Computed values

With SevenNet-l3i5 (machine-learned potential), we obtain for SnCs2GeBr6 [No. 83] (biaxially strained by +0.8% in the (100) plane) an E_strained − E_unstrained of 0.534 meV per atom and a mean biaxial stress (tension positive) of 0.281 GPa.
With GFN1-xTB (tight binding), we obtain for Ti5CN4 [No. 12] (biaxially strained by -3% in the (001) plane) an E_strained − E_unstrained of 21.87 meV per atom and a mean biaxial stress (tension positive) of -13.14 GPa.
With MACE-MPA-0 (machine-learned potential), we obtain for 27R-SiC (+3% uniaxial deformation along [0001]) an E_strained − E_unstrained of 14.89 meV per atom and a uniaxial stress σ (positive in tension) of 14.73 GPa.
Calculations on AlTi3N [No. 221] (+3% uniaxial deformation along [110]) with MACE-MPA-0+D3(BJ) (machine-learned potential) yield an E_strained − E_unstrained of 8.937 meV per atom and a uniaxial stress σ (positive in tension) of 6.870 GPa.
With GGA-PBE, we obtain for a sheet of GaTe (+3% biaxial strain in its plane) an E_strained − E_unstrained of 13.70 meV per atom and a mean in-plane stress (σ_xx + σ_yy)/2 (negative in compression) of 1.883 N/m.
With GGA-PBE, we obtain for Ge2STe [No. 6] (biaxially strained by -1% in the (001) plane) an E_strained − E_unstrained of 1.557 meV per atom and a mean biaxial stress (tension positive) of -0.958 GPa.
With MACE-MPA-0 (machine-learned potential), we obtain for In2CO [P4/mmm] (-1% biaxial strain in the (001) plane) an E_strained − E_unstrained of 1.681 meV per atom and a mean biaxial stress (tension positive) of -2.038 GPa.
Calculations on GeSi3 [Pmn21] (+1.5% biaxial strain in the (010) plane) with Tersoff (force field) yield an E_strained − E_unstrained of 5.488 meV per atom and a mean biaxial stress (tension positive) of 2.783 GPa.
With rev-vdW-DF2, we obtain for a two-dimensional crystal of Ge4SSeTe2 (+0.8% in-plane biaxial strain) an E_strained − E_unstrained of 0.900 meV per atom and a mean in-plane stress (σ_xx + σ_yy)/2 (negative in compression) of 0.831 N/m.
Calculations on berlinite (AlPO4) [P3121] (-1.6% biaxial strain in the (0001) plane) with CHGNet 0.3.0+D3(BJ) (machine-learned potential) yield an E_strained − E_unstrained of 0.934 meV per atom and a mean biaxial stress (tension positive) of -0.845 GPa.
With RPBE, we obtain for hexagonal Na3Sb (biaxially strained by +1.6% in the (0001) plane) an E_strained − E_unstrained of 1.587 meV per atom and a mean biaxial stress (tension positive) of 0.751 GPa.
Calculations on Cu2CaO2 [No. 141] (biaxially strained by +1% in the (001) plane) with PET-OMat-S+D3(BJ) (machine-learned potential) yield an E_strained − E_unstrained of 0.808 meV per atom and a mean biaxial stress (tension positive) of 0.986 GPa.
Calculations on Hg6ZnMgSeSTe6 [No. 160] (biaxially strained by +0.75% in the (0001) plane) with PET-OMat-S+D3(BJ) (machine-learned potential) yield an E_strained − E_unstrained of 0.811 meV per atom and a mean biaxial stress (tension positive) of 0.536 GPa.
With GGA-PBEsol, we obtain for Rb4HCl3 [No. 123] (biaxially strained by -1.5% in the (100) plane) an E_strained − E_unstrained of 1.665 meV per atom and a mean biaxial stress (tension positive) of -0.452 GPa.
Calculations on MnCdSSe [No. 8] (shear strain of +1.2% between the [010] and [001] directions) with PET-OMat-S (machine-learned potential) (remark: doubtful) yield an E_strained − E_unstrained of 0.164 meV per atom and a τ_shear of 0.153 GPa.
With GGA-PBEsol, we obtain for CdHgAsBr [R3m] (-3.6% uniaxial strain along [0001]) an E_strained − E_unstrained of 5.407 meV per atom and a uniaxial stress σ (positive in tension) of -1.551 GPa.
Calculations on a two-dimensional crystal of GeBi2Te4 (+1% in-plane biaxial strain) with GGA-PBEsol yield an E_strained − E_unstrained of 1.250 meV per atom and a mean in-plane stress (σ_xx + σ_yy)/2 (negative in compression) of 1.049 N/m.
Calculations on NiPtGeSi [No. 26] (biaxially strained by -1% in the (001) plane) with PET-OMat-S (machine-learned potential) yield an E_strained − E_unstrained of 1.502 meV per atom and a mean biaxial stress (tension positive) of -1.702 GPa.
With PET-MAD-S 1.6+D3(BJ) (machine-learned potential), we obtain for AlGa3SbPAs2 [No. 6] (+1.5% biaxial strain in (001), no Poisson relaxation) an E_strained − E_unstrained of 5.068 meV per atom and a mean biaxial stress (tension positive) of 2.271 GPa.
Calculations on monoclinic Nb6C5 [No. 12] (biaxially strained by +1.2% in the (001) plane) with SevenNet-l3i5 (machine-learned potential) yield an E_strained − E_unstrained of 3.853 meV per atom and a mean biaxial stress (tension positive) of 4.125 GPa.
With GFN1-xTB (tight binding), we obtain for CoNiSi4 [P4/mmm] (-4.5% biaxial strain in the (001) plane, other dimensions held) an E_strained − E_unstrained of 57.58 meV per atom and a mean biaxial stress (tension positive) of -16.36 GPa.
With PET-OMat-S+D3(BJ) (machine-learned potential), we obtain for Sn3HfS8 [No. 166] (-1.5% uniaxial deformation along [1-100]) an E_strained − E_unstrained of 1.044 meV per atom and a uniaxial stress σ (positive in tension) of -1.007 GPa.
Calculations on β-GaLiO2 (biaxially strained by +1% in the (010) plane) with PET-OMat-S (machine-learned potential) yield an E_strained − E_unstrained of 1.143 meV per atom and a mean biaxial stress (tension positive) of 1.619 GPa.
With SevenNet-0 (machine-learned potential), we obtain for HfZrO4 [P-4m2] (+1.5% biaxial strain in the (001) plane) an E_strained − E_unstrained of 8.439 meV per atom and a mean biaxial stress (tension positive) of 7.760 GPa.
With PET-OMat-S (machine-learned potential), we obtain for Zr2CaBaO6 [No. 44] (-2.25% uniaxial deformation along [100]) an E_strained − E_unstrained of 4.784 meV per atom and a uniaxial stress σ (positive in tension) of -4.765 GPa.
Calculations on AlGa6P2As5 [No. 160] (+2% uniaxial deformation along [0001]) with GFN1-xTB (tight binding) yield an E_strained − E_unstrained of 2.878 meV per atom and a uniaxial stress σ (positive in tension) of 1.974 GPa.
With PET-OMAD-S+D3(BJ) (machine-learned potential), we obtain for Sn3SiGe4 [P3m1] (-2.4% biaxial strain in the (11-20) plane) an E_strained − E_unstrained of 9.660 meV per atom and a mean biaxial stress (tension positive) of -2.454 GPa.
Calculations on B2AsSb [No. 160] (+2% uniaxial deformation along [0001], cell otherwise fixed) with optB88-vdW yield an E_strained − E_unstrained of 5.186 meV per atom and a uniaxial stress σ (positive in tension) of 5.049 GPa.
Calculations on SnGeSi2O8 [No. 44] (biaxially strained by +2% in the (010) plane) with SevenNet-0 (machine-learned potential) yield an E_strained − E_unstrained of 14.54 meV per atom and a mean biaxial stress (tension positive) of 11.61 GPa.
Calculations on Sr3ZrTi2O9 [P-3m1] (+2.25% shear strain between [11-20] and [0001]) with MACE-MPA-0+D3(BJ) (machine-learned potential) yield an E_strained − E_unstrained of 2.209 meV per atom and a τ_shear of 2.454 GPa.
Calculations on Mn2Sr3Ba3N6 [No. 174] (biaxially strained by +4.5% in the (0001) plane) with PET-OMat-S (machine-learned potential) yield an E_strained − E_unstrained of 4.321 meV per atom and a mean biaxial stress (tension positive) of 0.516 GPa.
Calculations on Mo3WTe8 [No. 44] (biaxially strained by +2% in the (010) plane) with rev-vdW-DF2 (remark: doubtful) yield an E_strained − E_unstrained of 8.959 meV per atom.